Calculations on the surface reaction cyclo[C(CH3)(NCH3)N(CH3)SiH](a) → SiHC(CH3)(NCH3)2(a) on the Ir(111) facet with harmonic transition-state theory on RPBE//rev-vdW-DF2 (remark: a bond is so stretched that an adsorbate may be little more than its pieces; only an estimate, as no saddle converged; a reactant or product has no intact minimum; further bonds break past the saddle) yield a log10 of the forward rate constant in s⁻¹ (200 °C) of -3.4, a log10 of the forward rate constant in s⁻¹ (300 °C) of -0.8 and a log10 of the forward rate constant in s⁻¹ (400 °C) of 1.0.

With GGA-PBEsol, we obtain for V_Ni-mediated Mn_Ni diffusion in MnP-type nickel monosilicide (space group Pnma) (path: the lowest for long-range travel) (remark: not checked against measurements) a migration barrier of 2.39 eV.

With LAK on r2SCAN geometries, we obtain for a Ga atom (neighbours O at 1.83, 1.84 and 1.95 Å; H at 1.59 Å; nearest metal Ga at 3.04 Å; 1.59 Å from the defect) at an O vacancy holding two H (charge +2; as one H on metal and a hydroxyl; the missing O was bonded to 2 Ga and 1 Zn; nearest metals Ga at 1.8 Å, Zn at 2.0 Å, Ga at 2.7 Å, Zn at 3.1 Å and Zn at 3.6 Å) in amorphous InGaZnO4 with a low mass density of 5.24 g cm⁻³ (remark: such values missed their lab check; a learned potential made the glass) a quadrupole coupling C_Q of ⁷¹Ga of 19.8 MHz and a field-gradient asymmetry η of 0.72.

Calculations on gold at a substitutional site (Au_Si) in silicon (spin state with total moment 1 μB for defect charge 0 and 0 μB for defect charge -1) with HSE (remark: the spin is unsure; such values missed their lab check) yield a relaxation energy (charge 0, from the geometry of charge -1) of 0.13 eV, a Huang Rhys factor (charge 0, from the geometry of charge -1) of 7.5, an effective phonon energy (charge 0, along the 0/-1 configuration coordinate) of 17 meV, a relaxation energy (charge -1, from the geometry of charge 0) of 0.13 eV, a Huang Rhys factor (charge -1, from the geometry of charge 0) of 7.7 and an effective phonon energy (charge -1, along the 0/-1 configuration coordinate) of 17 meV.

Calculations on the gas-phase dissociative electron attachment e⁻ + InBr3(OMe2) → InBr2(OMe2) + Br⁻ with PBE0-D3(BJ)//ωB97X-D3(BJ) (remark: not checked against measurements) yield a thermochemical threshold energy at 0 K of 0.11 eV.

With transition-state theory on r2SCAN+rVV10, we obtain for isopropoxodimethylaluminium adsorbed on a full inhibitor layer of bis(dimethylamino)dimethylsilane (bound by SiMe2(NMe2)2 → SiC6H17N2* + ½ H2; 1.9 per nm²) on Ru(0001) (clean surface) (1.57 nm² of surface per supercell) (remark: not checked against measurements; with estimated vibrations) a Arrhenius activation energy of molecular desorption (250 °C) of 1.26 eV, a log10 of the prefactor of molecular desorption in s⁻¹ (250 °C) of 19.6, a log10 of the rate constant of molecular desorption in s⁻¹ (150 °C) of 4.5, a log10 of the rate constant of molecular desorption in s⁻¹ (250 °C) of 7.5 and a log10 of the rate constant of molecular desorption in s⁻¹ (350 °C) of 9.4.

Calculations on a vacant Al site on the (101) surface of tetragonal D0_22 Al3Hf with Al termination (bulk-terminated, minimum-surface-energy termination) with RPBE (remark: not checked against measurements) yield an effective formation energy (against the bulk, stoichiometric crystal at 300 °C) of 0.15 eV.

Calculations on an Al atom (in C2H11AlHfN3; bonded to 2 N and 2 C) of the adsorbed product of the step Hf-N-H* + AlMe3 → Hf-N-AlMe2* + CH4 (earlier: HfCl4 binds at N-H and loses Cl as HCl, then NH3 replaces the grafted group's Cl with NH2, releasing HCl (three times)) on β-Si3N4(0001) with 6.0 NH2 and 6.0 NH per nm² (coverage 0.67 per nm²) with r2SCAN on r2SCAN+rVV10 geometries (remark: the product may have lower forms) yield a Bader charge of Al (ground state) of 2.34 e, a Bader charge of Al (with the core hole, counting its charge) of 2.50 e and an adsorbate's gain of Bader electrons with the core hole (which overstates the charge transfer) of 0.16.